Calculated properties

1. C2/m PaOBr3(001) on P21/c ZnAs2(010): r²SCAN+rVV10 with HSE06 band edges valence band discontinuity ΔE_v (positive if higher in PaOBr3) -2.09 eV, conduction band discontinuity ΔE_c (positive if higher in PaOBr3) -0.169 eV
2. Y3NbO7 (C2221): r²SCAN ε_misfit on Si(001) (best simple lattice match) 3.7 %
3. Pnma NiSi(011) on Pnma CaH2(100): r²SCAN+rVV10 with HSE06 band edges (remark: this method failed a lab check: a barrier's change between two metals on one substrate) barrier height Φ_Bn 1.56 eV, barrier height Φ_Bp 2.57 eV
4. CdGa2O4 (Pnma), (101) surface: r²SCAN E_surf 1.47 J/m^2
5. Fm-3m Ir(110) on C2/m Sc2Si2O7(110): r²SCAN+rVV10 with HSE06 band edges (remark: this method failed a lab check: a barrier's change between two metals on one substrate) barrier height Φ_Bn 2.35 eV, barrier height Φ_Bp 4.03 eV
6. film of ZrGeTe4(010) on Si(110): r²SCAN+rVV10 work per unit area to separate the interface into two free surfaces 0.855 J/m^2, d_min (film–substrate) 2.65 angstrom, interfacial dipole shift -0.736 eV
7. Im-3m Ta(110) on F-43m LiAlSi(110): r²SCAN+rVV10 d_min (film–substrate) 2.59 angstrom, interfacial dipole shift 1.01 eV
8. Fm-3m YB12(110) on I222 Ag2BaSnS4(100): r²SCAN+rVV10 with HSE06 band edges (remark: this method failed a lab check: a barrier's change between two metals on one substrate) barrier height Φ_Bn 1.35 eV, barrier height Φ_Bp -0.0321 eV
9. monolayer PtSe2 in contact with Al(110): r²SCAN+rVV10 W_ad (unrelaxed) 0.871 J/m^2, interfacial spacing 2.37 angstrom, contact work function 4.10 eV, change in vacuum level upon adsorption of the 2D material 0.726 eV
10. Ba3GeO(010) covered by LaMg3(100): r²SCAN+rVV10 with HSE06 band edges (remark: this method failed a lab check: a barrier's change between two metals on one substrate) barrier height Φ_Bn 0.0371 eV, barrier height Φ_Bp 0.543 eV
11. Fd-3m LaRh2(111) on P2/c InTaO4(010): r²SCAN+rVV10 d_min (film–substrate) 2.14 angstrom, interfacial dipole shift -1.16 eV
12. GaGeO3 (P21/c), carriers: electrons: HSE06 with spin-orbit coupling where it matters, at 300 K electron density-of-states effective mass (HSE06) 2.60 m_e
13. Pt(001) on CaO(001) (rock salt structure): r²SCAN+rVV10 (remark: this method failed a lab check: a work of adhesion's change between two substrates) reversible work per unit area to separate the interface into two free surfaces 1.24 J/m^2, W_adh (upper limit 2 × metal surface energy) 1.24 J/m^2, equilibrium contact angle 120 degrees
14. film of Ni(110) on Cu2CdGeTe4(110): r²SCAN+rVV10 d_min (film–substrate) 2.41 angstrom, interfacial dipole shift -0.624 eV
15. film of Zr(10-11) on LaSe(100): r²SCAN+rVV10 work per unit area to separate the interface into two free surfaces 1.83 J/m^2, d_min (film–substrate) 2.73 angstrom, contact potential difference Φ(Zr) − Φ(LaSe) 1.67 eV
16. AlGaSb2(110)/PtSi interface: r²SCAN energy per unit interface area 0.205 J/m^2